Relaxed structures from a DFT study of Cr on Ga's site at the As core of the perfect 60° dislocation in GaAs (F-43m)

They can include metastable forms and reference structures, such as a clean host or a free molecule. Learned potentials proposed many of the starting structures, and made any amorphous part.

The defect in the dipole's cell (As288CrGa287, net moment 3 μB), relaxed in r2SCAN:
576
Lattice="18.9511 -19.7375 -0.8986 22.6495 19.7375 0.508 0 0 16.0337" pbc="T T T"
As 24.817 -0.431 -0.221
As 23.009 -3.706 0.02
Ga 18.322 -2.874 0.003
Ga 25.316 -2.867 0.022
Ga 23.178 -6.17 0.149
As 16.083 -3.747 0.085
As 20.668 -16.86 0.198
Ga 23.052 -16.035 0.188
As 23.2 -13.562 0.235
As 25.608 -10.265 0.243
Ga 20.93 -9.451 0.226
As 20.871 -6.989 0.168
As 27.956 -6.91 0.217
Ga 16.261 -6.189 0.224
As 30.336 -3.427 0.195
Ga 16.133 -16.033 0.261
As 16.282 -13.578 0.322
Ga 25.559 -12.756 0.264
Ga 18.586 -12.739 0.263
As 18.625 -10.282 0.267
Ga 27.953 -9.427 0.284
Ga 30.299 -5.983 0.279
Ga 14.068 -9.477 0.381
As 14.005 -7.052 0.383
Ga 11.651 -3.022 0.44
As 11.171 -0.652 0.45
As 11.787 -10.293 0.503
Ga 32.879 -2.734 0.494
Ga 9.466 -6.36 0.605
As 40.461 -0.434 0.645
As 7.159 -7.049 0.713
As 9.466 -3.971 0.72
As 33.51 -0.315 0.732
Ga 35.923 0.445 0.686
As 36.471 2.867 0.831
Ga 5.176 -2.849 0.864
As 5.733 -0.434 1.05
Ga 1.25 0.437 1.009
Ga 32.142 3.967 1.003
Ga 34.448 7.038 0.955
Ga 8.148 0.364 1.09
As 29.906 3.106 1.141
As 32.134 6.355 1.054
As 8.833 2.771 1.167
Ga 27.563 7.073 1.237
Ga 29.814 10.28 1.155
Ga 11.361 3.464 1.293
As 11.319 6.017 1.268
Ga 13.653 6.934 1.339
As 13.659 9.456 1.284
As 27.523 9.494 1.251
Ga 22.975 10.284 1.348
Ga 25.333 13.593 1.331
Ga 25.443 3.744 1.415
As 18.407 6.159 1.415
As 25.313 6.188 1.353
Ga 20.712 6.987 1.407
As 20.671 9.448 1.377
Ga 16.004 10.279 1.353
As 23.03 12.741 1.375
As 16.067 12.767 1.356
Ga 18.428 13.562 1.394
As 25.508 16.044 1.407
As 16.256 2.843 1.48
As 23.208 2.862 1.51
Ga 18.556 3.694 1.503
As 18.631 16.026 1.452
Ga 21.01 16.869 1.452
As 14.458 -0.532 1.577
Ga 16.684 0.396 1.689
Ga 23.611 0.423 1.739
As 21.354 -0.438 1.758
As 28.269 -0.354 1.783
As 19.51 -3.713 2.03
Ga 21.786 -2.879 1.994
As 26.599 -3.651 2.072
Ga 14.933 -2.925 2.082
Ga 28.946 -2.766 2.128
Ga 30.271 0.901 2.072
Ga 19.552 -16.024 2.211
Ga 22.047 -12.736 2.24
As 22.094 -10.268 2.234
Ga 24.423 -9.449 2.236
As 17.416 -7.01 2.229
As 24.385 -6.972 2.172
Ga 19.695 -6.168 2.164
Ga 26.712 -6.131 2.196
As 17.213 -16.88 2.251
As 19.716 -13.563 2.26
Ga 15.187 -12.728 2.341
As 29.119 -10.309 2.306
Ga 17.485 -9.457 2.276
As 31.476 -6.879 2.313
As 15.201 -10.292 2.37
Ga 12.873 -6.272 2.414
As 12.757 -3.861 2.412
Ga 10.638 -9.522 2.525
Ga 33.855 -6.117 2.455
As 34.019 -3.632 2.503
As 10.612 -7.122 2.577
Ga 36.458 -2.859 2.561
Ga 6.072 -6.208 2.743
As 36.986 -0.43 2.675
Ga 39.374 0.423 2.657
As 6.159 -3.777 2.841
Ga 8.459 -3.092 2.773
Ga 32.578 0.729 2.781
Ga 35.472 3.784 2.855
As 35.548 6.205 2.934
As 2.282 -0.414 3.03
Ga 4.659 0.441 3.048
As 33.179 3.084 2.975
As 9.06 -0.729 3.093
As 5.215 2.868 3.105
Ga 30.998 7.112 3.081
As 30.965 9.513 3.136
Ga 7.658 3.635 3.159
Ga 28.761 3.9 3.162
As 7.762 6.124 3.178
As 28.719 6.307 3.222
Ga 10.141 6.899 3.249
As 12.67 2.712 3.332
As 24.112 9.457 3.345
Ga 12.487 10.327 3.267
Ga 26.394 10.305 3.272
As 26.425 12.74 3.319
As 26.596 2.914 3.425
Ga 14.989 3.642 3.44
As 14.879 6.129 3.366
As 21.882 6.162 3.416
Ga 17.206 6.972 3.405
Ga 24.161 7.008 3.361
As 17.179 9.449 3.366
Ga 19.509 10.267 3.381
As 19.572 12.732 3.396
Ga 21.901 13.567 3.388
Ga 24.435 16.891 3.425
Ga 13.146 0.242 3.454
As 19.764 2.862 3.532
Ga 22.038 3.707 3.499
As 22.099 16.025 3.45
As 17.9 -0.441 3.739
Ga 20.158 0.415 3.727
Ga 27.035 0.498 3.733
As 24.812 -0.43 3.79
As 23.006 -3.706 4.032
Ga 18.335 -2.877 4.018
Ga 25.313 -2.867 4.032
As 16.099 -3.751 4.103
As 20.652 -16.858 4.213
Ga 23.032 -16.024 4.212
As 23.193 -13.556 4.248
Ga 20.928 -9.453 4.237
As 20.868 -6.99 4.18
As 27.956 -6.915 4.224
Ga 16.267 -6.191 4.235
Ga 23.176 -6.17 4.161
As 30.336 -3.429 4.202
Ga 16.136 -16.034 4.271
As 16.281 -13.578 4.333
Ga 25.556 -12.763 4.276
Ga 18.587 -12.74 4.274
As 18.623 -10.282 4.279
As 25.608 -10.271 4.252
Ga 27.953 -9.435 4.291
Ga 30.299 -5.986 4.287
Ga 14.073 -9.484 4.393
As 14.014 -7.062 4.399
Ga 11.645 -3.024 4.429
As 11.137 -0.65 4.41
As 11.791 -10.301 4.5
Ga 32.882 -2.735 4.502
Ga 9.472 -6.383 4.61
As 7.16 -7.059 4.719
As 9.472 -4.001 4.724
As 40.431 -0.435 4.66
As 33.516 -0.316 4.74
Ga 35.931 0.445 4.695
As 36.473 2.869 4.841
Ga 5.164 -2.859 4.866
Ga 1.199 0.445 5.036
Ga 32.142 3.965 5.01
Ga 34.45 7.033 4.957
As 5.702 -0.441 5.059
Ga 8.12 0.334 5.052
As 29.906 3.104 5.147
As 32.135 6.353 5.061
As 8.822 2.743 5.165
Ga 27.562 7.07 5.245
Ga 29.813 10.272 5.163
Ga 11.354 3.453 5.294
As 11.315 6.006 5.274
Ga 13.65 6.928 5.346
As 13.656 9.45 5.291
As 27.521 9.489 5.259
Ga 25.329 13.586 5.339
Ga 25.442 3.742 5.423
As 18.403 6.156 5.423
As 25.312 6.186 5.361
Ga 20.709 6.984 5.415
As 20.668 9.445 5.385
Ga 16.001 10.275 5.361
Ga 22.972 10.281 5.356
As 23.025 12.738 5.383
As 16.062 12.763 5.364
Ga 18.423 13.559 5.402
As 25.499 16.038 5.414
As 16.25 2.84 5.487
As 23.207 2.861 5.519
Ga 18.551 3.69 5.51
As 18.621 16.023 5.461
Ga 20.996 16.866 5.464
As 14.444 -0.538 5.579
Ga 16.671 0.392 5.692
As 21.351 -0.437 5.778
As 28.27 -0.356 5.789
Ga 23.609 0.422 5.754
As 19.509 -3.712 6.049
Ga 21.786 -2.878 6.008
As 26.599 -3.654 6.079
Ga 14.929 -2.925 6.088
Ga 28.946 -2.768 6.135
Ga 30.273 0.899 6.073
Ga 19.551 -16.023 6.231
As 22.094 -10.269 6.245
Ga 24.425 -9.457 6.248
As 17.413 -7.005 6.246
As 24.386 -6.978 6.181
Ga 19.693 -6.168 6.177
Ga 26.712 -6.134 6.204
As 17.212 -16.881 6.265
As 19.716 -13.563 6.273
Ga 22.047 -12.737 6.257
As 29.118 -10.316 6.314
Ga 17.482 -9.454 6.289
As 31.475 -6.883 6.322
Ga 15.186 -12.727 6.353
As 15.198 -10.29 6.387
Ga 12.87 -6.267 6.419
As 12.749 -3.854 6.412
Ga 10.645 -9.55 6.526
Ga 33.854 -6.119 6.464
As 34.017 -3.634 6.514
As 10.624 -7.158 6.57
Ga 36.457 -2.86 6.575
Ga 6.069 -6.222 6.746
As 36.983 -0.431 6.691
Ga 39.369 0.423 6.682
As 6.148 -3.792 6.84
Ga 8.447 -3.116 6.759
Ga 32.579 0.729 6.786
Ga 35.471 3.788 6.865
As 35.544 6.211 6.945
As 2.258 -0.417 7.037
As 33.178 3.085 6.983
As 9.034 -0.749 7.052
Ga 4.626 0.437 7.053
As 5.205 2.86 7.114
Ga 30.997 7.105 7.088
As 30.966 9.505 7.142
Ga 7.652 3.612 7.167
Ga 28.761 3.896 7.17
As 7.763 6.106 7.186
As 28.718 6.303 7.23
As 12.665 2.708 7.338
Ga 10.139 6.889 7.259
Ga 12.486 10.323 7.275
Ga 26.39 10.298 7.279
As 26.42 12.733 7.325
As 26.596 2.912 7.433
Ga 14.983 3.642 7.447
As 14.876 6.127 7.374
As 21.879 6.159 7.424
Ga 17.204 6.969 7.413
Ga 24.158 7.004 7.369
As 17.177 9.446 7.374
As 24.109 9.452 7.352
Ga 19.506 10.265 7.389
As 19.568 12.73 7.404
Ga 21.897 13.564 7.396
Ga 24.425 16.887 7.433
Ga 13.136 0.239 7.456
As 19.759 2.86 7.54
Ga 22.034 3.703 7.507
As 22.092 16.022 7.459
Ga 20.137 0.413 7.742
Ga 27.039 0.497 7.741
As 17.869 -0.44 7.757
As 24.817 -0.432 7.798
As 23.01 -3.707 8.04
Ga 18.32 -2.873 8.031
Ga 25.316 -2.869 8.04
As 16.078 -3.737 8.124
As 20.661 -16.861 8.228
Ga 23.047 -16.036 8.238
Ga 20.928 -9.452 8.246
As 20.87 -6.99 8.188
As 27.956 -6.917 8.231
Ga 23.178 -6.17 8.168
As 30.335 -3.431 8.21
Ga 16.133 -16.034 8.282
As 16.281 -13.579 8.342
As 23.199 -13.566 8.262
Ga 25.565 -12.785 8.294
Ga 18.585 -12.739 8.284
As 18.623 -10.282 8.287
As 25.612 -10.286 8.263
Ga 27.953 -9.437 8.298
Ga 16.256 -6.181 8.251
Ga 30.298 -5.987 8.295
Ga 14.065 -9.472 8.406
As 13.999 -7.045 8.418
Ga 11.634 -3.012 8.428
As 11.104 -0.641 8.376
As 11.785 -10.293 8.521
Ga 32.879 -2.735 8.511
Ga 9.48 -6.436 8.594
As 7.156 -7.072 8.722
As 9.49 -4.065 8.675
As 40.445 -0.435 8.678
As 33.51 -0.315 8.749
Ga 35.924 0.446 8.706
As 36.469 2.869 8.85
Ga 5.156 -2.874 8.864
Ga 8.056 0.318 8.991
Ga 32.142 3.967 9.02
Ga 34.448 7.039 8.972
As 5.663 -0.452 9.055
Ga 1.223 0.44 9.068
As 32.134 6.355 9.071
As 8.814 2.711 9.177
As 29.906 3.106 9.157
Ga 29.81 10.261 9.168
Ga 11.344 3.44 9.3
As 11.312 5.998 9.285
Ga 27.56 7.064 9.252
As 13.656 9.448 9.3
As 27.517 9.482 9.266
Ga 25.324 13.583 9.344
Ga 25.441 3.739 9.431
As 18.401 6.153 9.431
As 25.31 6.183 9.369
Ga 13.648 6.924 9.355
Ga 20.708 6.981 9.423
As 20.666 9.443 9.393
Ga 16.001 10.274 9.37
Ga 22.969 10.278 9.364
As 23.021 12.734 9.39
As 16.064 12.763 9.373
Ga 18.425 13.559 9.413
As 25.49 16.034 9.42
As 16.242 2.842 9.496
As 23.206 2.859 9.527
Ga 18.547 3.687 9.519
As 18.626 16.023 9.472
Ga 21.003 16.866 9.479
As 14.366 -0.517 9.633
Ga 16.625 0.39 9.713
As 21.353 -0.44 9.78
As 28.271 -0.356 9.798
Ga 23.611 0.421 9.758
Ga 21.786 -2.88 10.014
As 19.509 -3.713 10.053
As 26.601 -3.654 10.088
Ga 14.901 -2.905 10.111
Ga 28.947 -2.768 10.144
Ga 30.271 0.901 10.087
Ga 19.551 -16.023 10.24
As 24.388 -6.976 10.187
Ga 19.693 -6.168 10.184
Ga 26.714 -6.134 10.211
As 17.212 -16.881 10.273
As 19.717 -13.563 10.28
Ga 22.048 -12.736 10.264
As 22.095 -10.269 10.251
As 29.119 -10.312 10.321
Ga 17.482 -9.455 10.296
Ga 24.426 -9.454 10.251
As 17.414 -7.007 10.25
As 31.476 -6.88 10.33
Ga 15.185 -12.727 10.36
As 15.198 -10.291 10.392
Ga 12.848 -6.245 10.438
As 12.713 -3.821 10.44
Ga 10.638 -9.53 10.549
Ga 33.855 -6.117 10.472
As 34.018 -3.632 10.521
As 10.603 -7.132 10.603
Ga 36.457 -2.859 10.583
Ga 6.052 -6.247 10.749
Ga 8.437 -3.285 10.704
As 36.982 -0.43 10.699
Ga 39.368 0.422 10.69
As 6.118 -3.825 10.84
Ga 32.577 0.73 10.797
As 8.909 -0.928 10.913
Ga 35.469 3.788 10.874
As 33.177 3.085 10.993
As 35.544 6.21 10.955
As 2.307 -0.419 11.061
Ga 4.709 0.407 11.122
As 5.234 2.845 11.135
Ga 30.997 7.11 11.099
Ga 7.699 3.565 11.226
Ga 28.761 3.899 11.179
As 7.778 6.08 11.206
As 28.718 6.306 11.24
As 30.962 9.511 11.155
Ga 10.144 6.896 11.27
Ga 12.488 10.327 11.283
Ga 26.385 10.287 11.287
As 26.407 12.719 11.331
As 12.646 2.757 11.378
As 26.596 2.913 11.441
As 14.878 6.134 11.385
As 21.877 6.157 11.432
Ga 17.207 6.971 11.422
Ga 24.156 7 11.377
As 17.18 9.449 11.383
As 24.104 9.447 11.361
Ga 19.509 10.267 11.398
As 19.574 12.732 11.414
Ga 21.904 13.566 11.407
Ga 13.069 0.308 11.537
As 19.759 2.859 11.548
Ga 14.986 3.648 11.459
Ga 22.034 3.702 11.515
As 22.105 16.024 11.471
Ga 24.443 16.891 11.451
As 17.879 -0.442 11.748
Ga 20.143 0.413 11.741
Ga 27.039 0.498 11.749
As 24.817 -0.432 11.805
As 23.01 -3.707 12.046
Ga 18.323 -2.875 12.033
Ga 25.316 -2.868 12.048
As 16.083 -3.745 12.118
As 20.664 -16.861 12.232
Ga 23.05 -16.032 12.234
As 20.871 -6.99 12.195
As 27.957 -6.914 12.24
Ga 23.178 -6.171 12.174
As 30.336 -3.429 12.219
Ga 16.133 -16.034 12.289
As 16.281 -13.579 12.349
As 23.201 -13.561 12.265
Ga 25.566 -12.769 12.289
Ga 18.586 -12.739 12.291
As 18.624 -10.282 12.293
As 25.611 -10.275 12.264
Ga 20.929 -9.452 12.252
Ga 27.955 -9.433 12.306
Ga 16.258 -6.188 12.253
Ga 30.3 -5.985 12.303
As 10.912 -0.66 12.263
Ga 14.066 -9.475 12.409
As 14.001 -7.05 12.414
As 11.785 -10.293 12.531
Ga 11.558 -3.027 12.465
Ga 32.88 -2.735 12.519
Ga 9.459 -6.397 12.64
As 7.146 -7.063 12.739
As 40.447 -0.434 12.683
Ga 35.924 0.446 12.714
As 9.409 -4.013 12.755
As 33.511 -0.315 12.758
Ga 5.206 -2.815 12.874
As 36.47 2.869 12.858
As 5.952 -0.459 13.029
Cr 8.526 0.23 12.988
Ga 32.141 3.967 13.029
Ga 34.447 7.039 12.981
Ga 1.228 0.436 13.066
As 32.133 6.356 13.08
As 8.921 2.715 13.249
As 29.905 3.107 13.166
Ga 29.808 10.268 13.182
Ga 11.337 3.525 13.343
As 11.337 6.054 13.3
Ga 27.56 7.068 13.262
As 13.665 9.467 13.31
As 27.517 9.486 13.277
Ga 25.442 3.741 13.44
As 18.404 6.157 13.441
As 25.311 6.185 13.378
Ga 13.665 6.952 13.367
Ga 20.71 6.985 13.432
As 20.67 9.447 13.402
Ga 16.008 10.285 13.379
Ga 22.975 10.284 13.374
As 23.034 12.741 13.4
As 16.068 12.771 13.381
Ga 18.429 13.564 13.421
Ga 25.34 13.594 13.355
As 25.536 16.046 13.427
As 16.246 2.844 13.505
As 23.207 2.86 13.535
Ga 18.551 3.69 13.528
As 18.629 16.027 13.48
Ga 21.006 16.868 13.485
As 14.397 -0.526 13.597
Ga 16.644 0.394 13.695
As 21.354 -0.439 13.784
As 28.271 -0.355 13.806
Ga 23.612 0.422 13.765
Ga 21.787 -2.88 14.02
As 19.51 -3.713 14.058
As 26.601 -3.652 14.096
Ga 14.905 -2.922 14.096
Ga 30.271 0.902 14.094
Ga 19.552 -16.022 14.241
As 24.388 -6.975 14.194
Ga 19.694 -6.169 14.19
Ga 26.714 -6.132 14.219
Ga 28.947 -2.767 14.152
As 17.213 -16.88 14.279
As 19.718 -13.563 14.286
Ga 22.049 -12.735 14.268
As 22.096 -10.268 14.258
As 29.121 -10.297 14.334
Ga 17.484 -9.456 14.302
Ga 24.426 -9.452 14.258
As 17.415 -7.009 14.255
As 31.478 -6.874 14.339
Ga 15.185 -12.727 14.367
As 15.199 -10.291 14.396
Ga 12.856 -6.256 14.432
As 12.72 -3.837 14.426
Ga 33.857 -6.114 14.481
As 34.019 -3.631 14.53
Ga 10.638 -9.529 14.558
As 10.607 -7.13 14.616
Ga 36.458 -2.858 14.59
As 36.983 -0.429 14.706
Ga 39.369 0.423 14.694
Ga 6.076 -6.195 14.769
Ga 8.455 -3.037 14.8
Ga 32.577 0.73 14.805
As 6.162 -3.76 14.865
Ga 35.469 3.788 14.882
As 2.351 -0.419 15.036
Ga 4.78 0.409 15.002
As 33.177 3.085 15.001
As 35.544 6.21 14.963
As 5.252 2.858 15.12
Ga 30.997 7.11 15.108
As 9.12 -0.666 15.165
Ga 7.694 3.641 15.168
Ga 28.762 3.899 15.189
As 7.773 6.131 15.206
As 28.718 6.307 15.249
As 30.963 9.512 15.164
Ga 10.145 6.917 15.279
Ga 12.491 10.334 15.293
Ga 26.395 10.308 15.298
As 26.429 12.745 15.345
As 12.672 2.729 15.361
As 14.883 6.135 15.394
As 21.882 6.162 15.441
Ga 17.209 6.975 15.432
Ga 24.161 7.009 15.386
As 17.183 9.452 15.391
As 24.114 9.458 15.37
Ga 19.512 10.27 15.407
As 19.577 12.735 15.421
Ga 21.907 13.57 15.412
Ga 24.457 16.896 15.441
Ga 13.153 0.261 15.512
As 26.596 2.914 15.45
Ga 14.988 3.648 15.472
Ga 22.037 3.706 15.523
As 22.115 16.027 15.473
As 19.762 2.862 15.556
As 17.88 -0.44 15.75
Ga 20.145 0.413 15.744
Ga 27.039 0.499 15.758
